Simulation summary

* H/Si(110) (H-capped everywhere but the reacting site), band of the wag of AsH2 bonded to Si (one mode per cell) at the reacting site after the step AsH3(g) → AsH2* + H* (at two bonded surface atoms (bare Si and bare Si)), 1.3 nm² cell: r2SCAN+rVV10 (remark: not checked against measurements; this method's intensities are noisy on Si and Ge, and weak ones by twofold or more; the product may have lower forms) surface-normal component of the infrared intensity per cell 4.1 km/mol